Relaxed structures from a DFT study of these cases:
- MoOCl4 adsorbed on Ru(0001), with a full layer of H in fcc hollows
- the reaction MoOCl4 → MoOCl3* + Cl* on Ru(0001), with a full layer of H in fcc hollows
- the reaction MoOCl4 → MoCl4* + O* on Ru(0001), with a full layer of H in fcc hollows

They can include metastable forms and reference structures, such as a clean host or a free molecule. Learned potentials proposed many of the starting structures, and made any amorphous part.

A slab (Cl4H16MoORu64), relaxed in r2SCAN+rVV10 with the first 32 atoms held:
86
Lattice="10.788 0 0 -5.394 9.3427 0 0 0 27.5" pbc="T T F"
Ru 0 1.557 6
Ru 2.697 1.557 6
Ru 5.394 1.557 6
Ru 8.091 1.557 6
Ru -1.348 3.893 6
Ru 1.348 3.893 6
Ru 4.045 3.893 6
Ru 6.743 3.893 6
Ru -2.697 6.228 6
Ru 0 6.228 6
Ru 2.697 6.228 6
Ru 5.394 6.228 6
Ru -4.045 8.564 6
Ru -1.348 8.564 6
Ru 1.348 8.564 6
Ru 4.045 8.564 6
Ru 1.348 0.779 8.126
Ru 4.045 0.779 8.126
Ru 6.743 0.779 8.126
Ru 9.44 0.779 8.126
Ru 0 3.114 8.126
Ru 2.697 3.114 8.126
Ru 5.394 3.114 8.126
Ru 8.091 3.114 8.126
Ru -1.348 5.45 8.126
Ru 1.348 5.45 8.126
Ru 4.045 5.45 8.126
Ru 6.743 5.45 8.126
Ru -2.697 7.786 8.126
Ru 0 7.786 8.126
Ru 2.697 7.786 8.126
Ru 5.394 7.786 8.126
Ru -0.004 1.56 10.233
Ru 2.692 1.559 10.232
Ru 5.392 1.56 10.24
Ru 8.087 1.559 10.238
Ru -1.352 3.895 10.228
Ru 1.345 3.895 10.236
Ru 4.042 3.893 10.236
Ru 6.738 3.895 10.238
Ru -2.7 6.23 10.233
Ru -0.003 6.23 10.236
Ru 2.692 6.23 10.231
Ru 5.39 6.231 10.236
Ru -4.048 8.566 10.235
Ru -1.352 8.565 10.232
Ru 1.344 8.567 10.236
Ru 4.042 8.566 10.236
Ru 1.346 0.778 12.342
Ru 4.044 0.78 12.342
Ru 6.739 0.78 12.349
Ru 9.439 0.779 12.345
Ru -0.004 3.115 12.344
Ru 2.694 3.117 12.342
Ru 5.392 3.115 12.349
Ru 8.089 3.116 12.344
Ru -1.352 5.45 12.344
Ru 1.348 5.452 12.346
Ru 4.041 5.451 12.343
Ru 6.74 5.453 12.345
Ru -2.7 7.787 12.342
Ru -0.001 7.785 12.342
Ru 2.694 7.785 12.343
Ru 5.393 7.788 12.346
H 2.698 0.003 13.37
H 5.365 0.001 13.364
H 10.786 0.001 13.381
H 1.332 2.342 13.366
H 4.03 2.313 13.364
H 6.764 2.35 13.37
H 9.436 2.334 13.38
H -0.002 4.672 13.378
H 2.701 4.671 13.383
H 5.391 4.705 13.365
H 8.086 4.672 13.38
H -1.353 6.993 13.366
H 1.348 7.013 13.383
H 4.043 7.008 13.378
H 6.74 7.009 13.381
H 2.722 9.326 13.365
Cl 6.91 0.605 15.939
Cl 5.331 3.345 15.937
Cl 2.581 1.768 16.045
Cl -1.226 8.359 16.045
Mo 4.756 1.189 16.578
O 4.806 1.218 18.224

A slab (Cl4H16MoORu64), relaxed in r2SCAN+rVV10 with the first 32 atoms held:
86
Lattice="10.788 0 0 -5.394 9.3427 0 0 0 27.5" pbc="T T F"
Ru 0 1.557 6
Ru 2.697 1.557 6
Ru 5.394 1.557 6
Ru 8.091 1.557 6
Ru -1.348 3.893 6
Ru 1.348 3.893 6
Ru 4.045 3.893 6
Ru 6.743 3.893 6
Ru -2.697 6.228 6
Ru 0 6.228 6
Ru 2.697 6.228 6
Ru 5.394 6.228 6
Ru -4.045 8.564 6
Ru -1.348 8.564 6
Ru 1.348 8.564 6
Ru 4.045 8.564 6
Ru 1.348 0.779 8.126
Ru 4.045 0.779 8.126
Ru 6.743 0.779 8.126
Ru 9.44 0.779 8.126
Ru 0 3.114 8.126
Ru 2.697 3.114 8.126
Ru 5.394 3.114 8.126
Ru 8.091 3.114 8.126
Ru -1.348 5.45 8.126
Ru 1.348 5.45 8.126
Ru 4.045 5.45 8.126
Ru 6.743 5.45 8.126
Ru -2.697 7.786 8.126
Ru 0 7.786 8.126
Ru 2.697 7.786 8.126
Ru 5.394 7.786 8.126
Ru -0.002 1.56 10.241
Ru 2.694 1.559 10.236
Ru 5.391 1.56 10.234
Ru 8.087 1.56 10.233
Ru -1.352 3.894 10.235
Ru 1.345 3.894 10.236
Ru 4.042 3.894 10.229
Ru 6.739 3.896 10.235
Ru -2.702 6.23 10.231
Ru -0.003 6.231 10.235
Ru 2.694 6.23 10.233
Ru 5.391 6.231 10.237
Ru -4.05 8.567 10.237
Ru -1.351 8.566 10.236
Ru 1.346 8.566 10.235
Ru 4.042 8.565 10.235
Ru 1.346 0.781 12.347
Ru 4.045 0.779 12.344
Ru 6.741 0.778 12.343
Ru 9.438 0.781 12.344
Ru -0.002 3.114 12.348
Ru 2.696 3.114 12.344
Ru 5.391 3.114 12.345
Ru 8.089 3.117 12.342
Ru 4.043 5.45 12.344
Ru -1.352 5.452 12.341
Ru 1.347 5.452 12.344
Ru 6.742 5.452 12.346
Ru -2.7 7.785 12.344
Ru -0.001 7.787 12.345
Ru 2.694 7.787 12.344
Ru 5.393 7.784 12.344
H 5.392 0.001 13.38
H 10.77 0.01 13.364
H 4.041 2.334 13.381
H 6.73 2.342 13.37
H 9.425 2.324 13.364
H 1.366 2.353 13.367
H -2.694 4.673 13.379
H -0.002 4.704 13.36
H 2.691 4.668 13.378
H 5.392 4.674 13.379
H -4.043 7.012 13.384
H -1.351 7.009 13.377
H 1.346 7.004 13.381
H 4.035 6.994 13.37
H -2.675 9.323 13.362
H 2.7 9.339 13.375
Cl 1.765 0.805 15.94
Cl -0.023 3.412 15.936
Cl 8.15 1.626 16.065
Cl 4.55 8.349 16.072
Mo -0.423 1.221 16.591
O -0.365 1.264 18.237

A slab (Cl4H16MoORu64), relaxed in r2SCAN+rVV10 with the first 32 atoms held:
86
Lattice="10.788 0 0 -5.394 9.3427 0 0 0 27.5" pbc="T T F"
Ru 0 1.557 6
Ru 2.697 1.557 6
Ru 5.394 1.557 6
Ru 8.091 1.557 6
Ru -1.348 3.893 6
Ru 1.348 3.893 6
Ru 4.045 3.893 6
Ru 6.743 3.893 6
Ru -2.697 6.228 6
Ru 0 6.228 6
Ru 2.697 6.228 6
Ru 5.394 6.228 6
Ru -4.045 8.564 6
Ru -1.348 8.564 6
Ru 1.348 8.564 6
Ru 4.045 8.564 6
Ru 1.348 0.779 8.126
Ru 4.045 0.779 8.126
Ru 6.743 0.779 8.126
Ru 9.44 0.779 8.126
Ru 0 3.114 8.126
Ru 2.697 3.114 8.126
Ru 5.394 3.114 8.126
Ru 8.091 3.114 8.126
Ru -1.348 5.45 8.126
Ru 1.348 5.45 8.126
Ru 4.045 5.45 8.126
Ru 6.743 5.45 8.126
Ru -2.697 7.786 8.126
Ru 0 7.786 8.126
Ru 2.697 7.786 8.126
Ru 5.394 7.786 8.126
Ru -0.004 1.558 10.241
Ru 2.692 1.559 10.237
Ru 5.39 1.56 10.232
Ru 8.089 1.56 10.237
Ru -1.353 3.894 10.233
Ru 1.347 3.895 10.232
Ru 4.043 3.895 10.234
Ru 6.74 3.894 10.238
Ru -2.702 6.231 10.231
Ru -0.003 6.231 10.233
Ru 2.694 6.229 10.233
Ru 5.391 6.23 10.23
Ru -4.049 8.567 10.239
Ru -1.351 8.566 10.236
Ru 1.345 8.566 10.234
Ru 4.042 8.566 10.235
Ru 4.044 0.78 12.345
Ru 6.739 0.781 12.343
Ru 9.439 0.78 12.347
Ru -0.002 3.114 12.341
Ru 2.696 3.116 12.343
Ru 5.392 3.113 12.346
Ru 8.088 3.115 12.345
Ru -1.35 5.451 12.34
Ru 1.347 5.453 12.341
Ru 4.043 5.451 12.345
Ru 6.741 5.452 12.345
Ru -2.698 7.786 12.345
Ru -0.001 7.786 12.344
Ru 2.693 7.784 12.341
Ru 5.392 7.786 12.345
Ru 1.345 0.78 12.351
H 5.391 0.001 13.379
H -1.326 2.339 13.368
H 4.038 2.334 13.382
H 6.735 2.328 13.38
H 1.347 2.363 13.363
H -2.702 4.695 13.367
H -0.015 4.679 13.362
H 2.7 4.673 13.376
H 5.396 4.671 13.379
H -4.046 7.012 13.383
H -1.346 7.005 13.375
H 1.346 7.01 13.379
H 4.042 7.011 13.38
H -2.674 9.328 13.371
H 2.668 9.334 13.359
H 5.389 9.319 13.369
Cl 1.456 0.916 15.946
Cl 9.132 0.35 15.959
Cl 8.558 3.47 16.022
Cl 0.9 4.035 16.045
Mo -0.383 2.186 16.579
O -0.379 2.142 18.226

A slab (Cl4H16MoORu64), relaxed in r2SCAN+rVV10 with the first 32 atoms held:
86
Lattice="10.788 0 0 -5.394 9.3427 0 0 0 27.5" pbc="T T F"
Ru 0 1.557 6
Ru 2.697 1.557 6
Ru 5.394 1.557 6
Ru 8.091 1.557 6
Ru -1.348 3.893 6
Ru 1.348 3.893 6
Ru 4.045 3.893 6
Ru 6.743 3.893 6
Ru -2.697 6.228 6
Ru 0 6.228 6
Ru 2.697 6.228 6
Ru 5.394 6.228 6
Ru -4.045 8.564 6
Ru -1.348 8.564 6
Ru 1.348 8.564 6
Ru 4.045 8.564 6
Ru 1.348 0.779 8.126
Ru 4.045 0.779 8.126
Ru 6.743 0.779 8.126
Ru 9.44 0.779 8.126
Ru 0 3.114 8.126
Ru 2.697 3.114 8.126
Ru 5.394 3.114 8.126
Ru 8.091 3.114 8.126
Ru -1.348 5.45 8.126
Ru 1.348 5.45 8.126
Ru 4.045 5.45 8.126
Ru 6.743 5.45 8.126
Ru -2.697 7.786 8.126
Ru 0 7.786 8.126
Ru 2.697 7.786 8.126
Ru 5.394 7.786 8.126
Ru -0.026 1.548 10.215
Ru 2.718 1.548 10.216
Ru 5.388 1.559 10.237
Ru 8.09 1.558 10.238
Ru 1.345 3.925 10.22
Ru 6.739 3.893 10.234
Ru -2.699 6.229 10.227
Ru 0 6.228 10.238
Ru 2.692 6.227 10.239
Ru 5.392 6.229 10.227
Ru -1.352 8.569 10.234
Ru 1.346 8.566 10.23
Ru 4.043 8.569 10.236
Ru -1.351 3.892 10.269
Ru 4.041 3.891 10.266
Ru -4.049 8.567 10.26
H 1.343 2.343 11.43
Ru 1.348 0.716 12.349
Ru 4.062 0.766 12.347
Ru 6.74 0.781 12.341
Ru 9.422 0.77 12.349
Ru -1.356 5.458 12.348
Ru 1.344 5.491 12.347
Ru 4.047 5.459 12.345
Ru 6.738 5.452 12.339
Ru -2.695 7.779 12.348
Ru -0.008 7.787 12.337
Ru 2.698 7.789 12.34
Ru 5.386 7.778 12.349
Ru -0.03 3.137 12.402
Ru 2.709 3.124 12.414
Ru 5.401 3.112 12.35
Ru 8.076 3.111 12.352
H 5.392 0 13.383
H 8.088 0 13.383
H 4.088 2.324 13.375
H 6.74 2.332 13.394
H 9.392 2.323 13.386
H -0.044 4.731 13.371
H 2.738 4.731 13.355
H 5.389 4.673 13.376
H 8.09 4.67 13.379
H -1.349 7.008 13.39
H 1.345 7.046 13.374
H 4.038 7.009 13.389
H 6.741 7.006 13.378
H -2.665 9.314 13.386
H 5.36 9.318 13.386
Cl 1.402 2.532 14.538
O 1.259 5.444 15.547
Cl 3.931 3.633 16.224
Mo 1.729 4.171 16.505
Cl -0.003 2.97 17.37
Cl 2.13 5.212 18.478

A slab (Cl4H16MoORu64), relaxed in r2SCAN+rVV10 with the first 32 atoms held:
86
Lattice="10.788 0 0 -5.394 9.3427 0 0 0 27.5" pbc="T T F"
Ru 0 1.557 6
Ru 2.697 1.557 6
Ru 5.394 1.557 6
Ru 8.091 1.557 6
Ru -1.348 3.893 6
Ru 1.348 3.893 6
Ru 4.045 3.893 6
Ru 6.743 3.893 6
Ru -2.697 6.228 6
Ru 0 6.228 6
Ru 2.697 6.228 6
Ru 5.394 6.228 6
Ru -4.045 8.564 6
Ru -1.348 8.564 6
Ru 1.348 8.564 6
Ru 4.045 8.564 6
Ru 1.348 0.779 8.126
Ru 4.045 0.779 8.126
Ru 6.743 0.779 8.126
Ru 9.44 0.779 8.126
Ru 0 3.114 8.126
Ru 2.697 3.114 8.126
Ru 5.394 3.114 8.126
Ru 8.091 3.114 8.126
Ru -1.348 5.45 8.126
Ru 1.348 5.45 8.126
Ru 4.045 5.45 8.126
Ru 6.743 5.45 8.126
Ru -2.697 7.786 8.126
Ru 0 7.786 8.126
Ru 2.697 7.786 8.126
Ru 5.394 7.786 8.126
Ru 0.002 1.56 10.171
Ru 2.693 1.553 10.237
Ru 5.392 1.559 10.237
Ru 8.092 1.556 10.241
Ru 1.341 3.899 10.235
Ru 6.739 3.895 10.222
Ru -2.698 6.231 10.231
Ru -0.002 6.23 10.23
Ru 2.696 6.23 10.24
Ru 5.391 6.23 10.22
Ru -1.353 8.567 10.228
Ru 1.347 8.565 10.234
Ru 4.044 8.572 10.243
Ru -1.34 3.894 10.271
Ru 4.037 3.889 10.264
Ru -4.042 8.574 10.27
H -0.003 1.56 11.936
Ru 4.062 0.773 12.336
Ru 6.735 0.786 12.344
Ru 2.697 3.12 12.342
Ru 5.406 3.116 12.345
Ru 8.065 3.119 12.349
Ru 6.736 5.449 12.331
Ru -1.358 5.469 12.343
Ru 1.353 5.474 12.336
Ru 4.049 5.462 12.346
Ru -2.686 7.773 12.347
Ru -0.006 7.786 12.332
Ru 2.697 7.78 12.348
Ru 1.439 0.728 12.427
Ru 9.337 0.721 12.419
Ru 0.009 3.223 12.438
Ru 5.38 7.767 12.352
H 9.382 2.39 13.348
H 5.392 0.004 13.377
H 4.095 2.326 13.358
H 6.742 2.336 13.402
H -0.034 4.748 13.401
H 2.725 4.73 13.36
H 5.386 4.668 13.377
H 8.085 4.671 13.377
H -1.35 7.006 13.396
H 1.346 7.02 13.377
H 4.041 7.006 13.402
H 6.739 7.005 13.374
H -2.63 9.288 13.418
H 2.638 9.313 13.438
H 5.387 9.266 13.371
Cl 1.361 2.344 14.472
Cl 9.439 1.268 15.913
Cl 0.496 5.051 16.045
Mo 0.126 2.865 16.653
O 1.363 2.228 17.54
Cl -1.327 3.521 18.27

A slab (Cl4H16MoORu64, net moment 0.6 μB), relaxed in r2SCAN+rVV10 with the first 32 atoms held:
86
Lattice="10.788 0 0 -5.394 9.3427 0 0 0 27.5" pbc="T T F"
Ru 0 1.557 6
Ru 2.697 1.557 6
Ru 5.394 1.557 6
Ru 8.091 1.557 6
Ru -1.348 3.893 6
Ru 1.348 3.893 6
Ru 4.045 3.893 6
Ru 6.743 3.893 6
Ru -2.697 6.228 6
Ru 0 6.228 6
Ru 2.697 6.228 6
Ru 5.394 6.228 6
Ru -4.045 8.564 6
Ru -1.348 8.564 6
Ru 1.348 8.564 6
Ru 4.045 8.564 6
Ru 1.348 0.779 8.126
Ru 4.045 0.779 8.126
Ru 6.743 0.779 8.126
Ru 9.44 0.779 8.126
Ru 0 3.114 8.126
Ru 2.697 3.114 8.126
Ru 5.394 3.114 8.126
Ru 8.091 3.114 8.126
Ru -1.348 5.45 8.126
Ru 1.348 5.45 8.126
Ru 4.045 5.45 8.126
Ru 6.743 5.45 8.126
Ru -2.697 7.786 8.126
Ru 0 7.786 8.126
Ru 2.697 7.786 8.126
Ru 5.394 7.786 8.126
Ru -0.003 1.56 10.232
Ru 2.693 1.559 10.232
Ru 5.393 1.56 10.244
Ru 8.087 1.558 10.239
Ru -1.352 3.894 10.226
Ru 1.345 3.896 10.236
Ru 4.043 3.892 10.237
Ru 6.738 3.895 10.239
Ru -2.699 6.23 10.231
Ru -0.003 6.23 10.236
Ru 2.692 6.23 10.23
Ru 5.391 6.231 10.235
Ru -4.048 8.566 10.234
Ru -1.351 8.566 10.232
Ru 1.343 8.568 10.237
Ru 4.043 8.567 10.235
Ru 1.346 0.777 12.341
Ru 4.044 0.781 12.342
Ru 9.441 0.78 12.346
Ru -0.003 3.115 12.343
Ru 2.694 3.117 12.342
Ru 8.09 3.116 12.345
Ru -1.352 5.45 12.343
Ru 1.35 5.453 12.347
Ru 4.041 5.451 12.341
Ru 6.741 5.455 12.346
Ru -2.7 7.788 12.342
Ru -0.001 7.784 12.342
Ru 2.695 7.785 12.342
Ru 5.393 7.788 12.346
Ru 6.74 0.779 12.355
Ru 5.392 3.115 12.353
H 2.696 0.001 13.369
H 5.361 0 13.36
H 10.786 0 13.381
H 1.327 2.342 13.364
H 4.028 2.311 13.361
H 9.436 2.333 13.382
H 6.773 2.354 13.366
H 0 4.673 13.377
H 2.7 4.672 13.384
H 5.393 4.718 13.36
H 8.083 4.673 13.381
H -4.047 7.01 13.381
H -1.355 6.988 13.364
H 1.35 7.013 13.384
H 4.044 7.009 13.375
H 2.735 9.32 13.361
Cl 6.955 0.632 15.81
Cl 5.382 3.386 15.82
Cl 2.618 1.815 15.991
Cl -1.193 8.388 15.991
Mo 4.806 1.228 16.515
O 4.891 1.274 18.159

A slab (H16Ru64), relaxed in r2SCAN+rVV10 with the first 32 atoms held:
80
Lattice="10.788 0 0 -5.394 9.3427 0 0 0 27.5" pbc="T T F"
Ru 0 1.557 6
Ru 2.697 1.557 6
Ru 5.394 1.557 6
Ru 8.091 1.557 6
Ru -1.348 3.893 6
Ru 1.348 3.893 6
Ru 4.045 3.893 6
Ru 6.743 3.893 6
Ru -2.697 6.228 6
Ru 0 6.228 6
Ru 2.697 6.228 6
Ru 5.394 6.228 6
Ru -4.045 8.564 6
Ru -1.348 8.564 6
Ru 1.348 8.564 6
Ru 4.045 8.564 6
Ru 1.348 0.779 8.126
Ru 4.045 0.779 8.126
Ru 6.743 0.779 8.126
Ru 9.44 0.779 8.126
Ru 0 3.114 8.126
Ru 2.697 3.114 8.126
Ru 5.394 3.114 8.126
Ru 8.091 3.114 8.126
Ru -1.348 5.45 8.126
Ru 1.348 5.45 8.126
Ru 4.045 5.45 8.126
Ru 6.743 5.45 8.126
Ru -2.697 7.786 8.126
Ru 0 7.786 8.126
Ru 2.697 7.786 8.126
Ru 5.394 7.786 8.126
Ru -0.026 1.546 10.218
Ru 2.717 1.546 10.218
Ru 5.39 1.557 10.24
Ru 8.089 1.556 10.24
Ru -1.355 3.897 10.241
Ru 1.345 3.921 10.217
Ru 4.046 3.896 10.241
Ru 6.739 3.894 10.24
Ru -2.7 6.231 10.24
Ru 0 6.232 10.24
Ru 2.691 6.231 10.24
Ru 5.391 6.23 10.24
Ru -4.048 8.563 10.241
Ru -1.35 8.568 10.24
Ru 1.345 8.566 10.231
Ru 4.04 8.569 10.24
H 1.345 2.339 11.496
Ru 1.347 0.726 12.35
Ru 6.741 0.778 12.344
Ru 2.742 3.143 12.35
Ru 5.387 3.122 12.348
Ru 8.092 3.121 12.347
Ru -1.353 5.446 12.347
Ru 4.046 5.445 12.347
Ru 6.74 5.452 12.349
Ru -2.707 7.788 12.348
Ru 0 7.788 12.344
Ru 2.692 7.789 12.344
Ru 5.399 7.788 12.346
Ru 4.04 0.782 12.357
Ru 9.441 0.782 12.357
Ru -0.05 3.143 12.351
Ru 1.346 5.447 12.357
H -0.008 0.015 13.403
H 2.7 0.016 13.405
H 5.391 0.003 13.38
H 8.09 0.004 13.382
H -1.341 2.326 13.405
H 4.032 2.326 13.405
H 6.74 2.335 13.373
H 0.012 4.67 13.405
H 2.68 4.67 13.403
H 5.397 4.676 13.387
H 8.084 4.675 13.385
H -1.35 7.011 13.373
H 1.345 7.005 13.382
H 4.04 7.011 13.371
H 6.74 7.004 13.387

A slab (Cl4H16MoORu64, net moment 1.1 μB), relaxed in r2SCAN+rVV10 with the first 32 atoms held:
86
Lattice="10.788 0 0 -5.394 9.3427 0 0 0 27.5" pbc="T T F"
Ru 0 1.557 6
Ru 2.697 1.557 6
Ru 5.394 1.557 6
Ru 8.091 1.557 6
Ru -1.348 3.893 6
Ru 1.348 3.893 6
Ru 4.045 3.893 6
Ru 6.743 3.893 6
Ru -2.697 6.228 6
Ru 0 6.228 6
Ru 2.697 6.228 6
Ru 5.394 6.228 6
Ru -4.045 8.564 6
Ru -1.348 8.564 6
Ru 1.348 8.564 6
Ru 4.045 8.564 6
Ru 1.348 0.779 8.126
Ru 4.045 0.779 8.126
Ru 6.743 0.779 8.126
Ru 9.44 0.779 8.126
Ru 0 3.114 8.126
Ru 2.697 3.114 8.126
Ru 5.394 3.114 8.126
Ru 8.091 3.114 8.126
Ru -1.348 5.45 8.126
Ru 1.348 5.45 8.126
Ru 4.045 5.45 8.126
Ru 6.743 5.45 8.126
Ru -2.697 7.786 8.126
Ru 0 7.786 8.126
Ru 2.697 7.786 8.126
Ru 5.394 7.786 8.126
Ru -0.027 1.544 10.218
Ru 2.718 1.545 10.22
Ru 5.385 1.559 10.234
Ru 8.093 1.559 10.238
Ru 1.345 3.923 10.22
Ru 6.74 3.892 10.231
Ru -2.697 6.232 10.228
Ru 0 6.227 10.236
Ru 2.691 6.225 10.241
Ru 5.389 6.231 10.23
Ru -1.355 8.571 10.237
Ru 1.346 8.566 10.228
Ru 4.047 8.571 10.238
Ru -1.353 3.896 10.261
Ru 4.044 3.894 10.261
Ru -4.047 8.565 10.261
H 1.344 2.337 11.393
Ru 6.739 0.785 12.336
Ru 9.405 0.763 12.348
Ru 5.403 3.112 12.347
Ru 8.078 3.114 12.349
Ru -1.356 5.463 12.346
Ru 1.348 5.49 12.349
Ru 4.047 5.464 12.347
Ru 6.742 5.452 12.333
Ru -2.692 7.778 12.348
Ru -0.006 7.786 12.337
Ru 2.698 7.784 12.337
Ru 5.385 7.778 12.348
Ru 1.347 0.757 12.41
Ru 4.078 0.762 12.35
Ru -0.023 3.127 12.411
Ru 2.714 3.126 12.41
H 8.08 0.01 13.375
H 4.1 2.332 13.379
H 6.739 2.338 13.391
H 9.381 2.327 13.379
H -2.695 4.671 13.379
H -0.033 4.715 13.365
H 2.706 4.717 13.366
H 5.407 4.662 13.364
H -4.049 7.012 13.38
H -1.348 7.007 13.392
H 1.345 7.024 13.382
H 4.049 7.014 13.382
H -2.663 9.3 13.376
H 0.005 9.339 13.389
H 5.355 9.298 13.377
Cl 1.348 2.341 14.36
Cl 4.188 4.984 16.065
Cl 0.667 5.549 16.163
Cl 3.219 8.339 16.167
Mo 2.623 6.321 16.996
O 2.845 6.18 18.634

A slab (H16Ru64), relaxed in r2SCAN+rVV10 with the first 32 atoms held:
80
Lattice="10.788 0 0 -5.394 9.3427 0 0 0 27.5" pbc="T T F"
Ru 0 1.557 6
Ru 2.697 1.557 6
Ru 5.394 1.557 6
Ru 8.091 1.557 6
Ru -1.348 3.893 6
Ru 1.349 3.893 6
Ru 4.046 3.893 6
Ru 6.743 3.893 6
Ru -2.697 6.229 6
Ru 0 6.229 6
Ru 2.697 6.229 6
Ru 5.394 6.229 6
Ru -4.045 8.564 6
Ru -1.348 8.564 6
Ru 1.349 8.564 6
Ru 4.046 8.564 6
Ru 1.349 0.779 8.126
Ru 4.045 0.779 8.126
Ru 6.743 0.779 8.126
Ru 9.44 0.779 8.126
Ru 0 3.114 8.126
Ru 2.697 3.114 8.126
Ru 5.394 3.114 8.126
Ru 8.091 3.114 8.126
Ru -1.348 5.45 8.126
Ru 1.349 5.45 8.126
Ru 4.046 5.45 8.126
Ru 6.743 5.45 8.126
Ru -2.697 7.786 8.126
Ru 0 7.786 8.126
Ru 2.697 7.786 8.126
Ru 5.394 7.786 8.126
Ru -0.003 1.563 10.236
Ru 2.698 1.56 10.233
Ru 5.39 1.559 10.238
Ru 8.089 1.563 10.239
Ru -1.351 3.893 10.232
Ru 1.342 3.898 10.236
Ru 4.043 3.889 10.233
Ru 6.745 3.9 10.242
Ru -2.702 6.231 10.224
Ru -0.002 6.229 10.231
Ru 2.689 6.228 10.235
Ru 5.392 6.226 10.231
Ru -4.045 8.566 10.231
Ru -1.353 8.56 10.242
Ru 1.343 8.562 10.239
Ru 4.046 8.565 10.237
Ru 1.347 0.761 12.341
Ru 4.048 0.779 12.346
Ru 6.742 0.778 12.343
Ru 9.437 0.78 12.343
Ru 0.011 3.093 12.341
Ru 2.696 3.114 12.343
Ru 5.395 3.112 12.347
Ru 8.078 3.091 12.34
Ru 1.372 5.452 12.343
Ru 4.06 5.459 12.339
Ru 6.717 5.475 12.314
Ru -2.731 7.795 12.313
Ru 0.013 7.807 12.34
Ru 2.694 7.787 12.343
Ru 5.416 7.773 12.314
Ru -1.363 5.457 12.485
H -1.344 2.339 13.387
H 1.346 2.33 13.377
H 4.04 2.34 13.383
H 6.743 2.34 13.388
H 0.006 4.668 13.356
H 2.7 4.675 13.376
H 5.39 4.694 13.378
H 8.075 4.671 13.354
H -1.357 7.02 13.353
H 1.347 7.002 13.388
H 4.062 7.002 13.37
H -5.382 9.33 13.371
H -2.717 9.334 13.378
H -0.006 9.338 13.388
H 2.71 9.335 13.38
H -1.356 5.455 14.077

A slab (Cl4H16MoORu64, net moment 0.3 μB), relaxed in r2SCAN+rVV10 with the first 32 atoms held:
86
Lattice="10.788 0 0 -5.394 9.3427 0 0 0 27.5" pbc="T T F"
Ru 0 1.557 6
Ru 2.697 1.557 6
Ru 5.394 1.557 6
Ru 8.091 1.557 6
Ru -1.348 3.893 6
Ru 1.348 3.893 6
Ru 4.045 3.893 6
Ru 6.743 3.893 6
Ru -2.697 6.228 6
Ru 0 6.228 6
Ru 2.697 6.228 6
Ru 5.394 6.228 6
Ru -4.045 8.564 6
Ru -1.348 8.564 6
Ru 1.348 8.564 6
Ru 4.045 8.564 6
Ru 1.348 0.779 8.126
Ru 4.045 0.779 8.126
Ru 6.743 0.779 8.126
Ru 9.44 0.779 8.126
Ru 0 3.114 8.126
Ru 2.697 3.114 8.126
Ru 5.394 3.114 8.126
Ru 8.091 3.114 8.126
Ru -1.348 5.45 8.126
Ru 1.348 5.45 8.126
Ru 4.045 5.45 8.126
Ru 6.743 5.45 8.126
Ru -2.697 7.786 8.126
Ru 0 7.786 8.126
Ru 2.697 7.786 8.126
Ru 5.394 7.786 8.126
Ru 2.714 1.541 10.237
Ru 5.37 1.549 10.229
Ru 0.001 1.551 10.243
Ru 8.093 1.567 10.233
Ru -1.355 3.895 10.217
Ru 1.343 3.897 10.228
Ru 4.052 3.884 10.242
Ru 6.748 3.891 10.221
Ru -2.698 6.225 10.214
Ru -0.005 6.236 10.231
Ru 2.702 6.232 10.238
Ru 5.39 6.225 10.222
Ru -4.042 8.576 10.229
Ru -1.335 8.589 10.233
Ru 4.034 8.568 10.222
Ru 1.327 8.566 10.251
Ru 1.327 0.809 12.338
Ru 6.746 0.775 12.335
Ru 9.435 0.782 12.338
Ru 0.006 3.095 12.326
Ru 2.696 3.12 12.336
Ru 5.4 3.136 12.331
Ru 8.089 3.095 12.33
Ru 4.008 5.435 12.339
Ru 1.37 5.454 12.33
Ru -2.786 7.742 12.347
Ru 0.03 7.8 12.342
Ru 2.692 7.79 12.339
Ru 6.719 5.515 12.384
Ru 5.444 7.75 12.397
Ru -1.335 5.438 12.464
Ru 4.041 0.787 12.962
H -1.369 6.992 13.322
H 1.315 2.347 13.378
H 9.433 2.341 13.379
H 6.759 2.371 13.355
H 4.102 2.527 13.424
H -2.695 4.666 13.355
H -0.005 4.677 13.369
H 2.688 4.711 13.386
H 5.385 4.677 13.369
H 1.363 6.992 13.38
H 4.039 7.006 13.368
H -2.833 9.227 13.398
H 2.716 9.338 13.376
H 5.364 9.324 13.364
H 0.171 9.26 13.454
O 6.739 6.999 13.736
H -1.37 5.484 14.054
Mo 3.962 0.822 15.23
Cl 1.813 0.229 15.838
Cl 3.305 2.987 15.796
Cl -0.813 8.02 15.842
Cl 6.072 1.458 15.91
